Calculated properties

When a surface In atom (bonded to 4 O, and to Cl of the adsorbate; 1.4 Å below the adsorbate-free surface's top heavy atom) beside intact adsorbed Si2Cl6 on amorphous InGaZnO4 with 6.9 OH groups/nm² (coverage 0.86 × 10¹⁴ cm⁻²) is calculated with r2SCAN ΔSCF on r2SCAN+rVV10 geometries (remark: its lab check passed, but had no case like this; one small patch, and a learned potential made the glass; the surface is metastable, as it has a lower form; its calibration, in a metal, may not carry over; at best metastable, as a reacted form is lower; a bond of the surface opens), the core-level In 3d5/2 binding energy (from the vacuum level of the adsorbate-free surface, calibrated to one measured line) is 450.08 eV.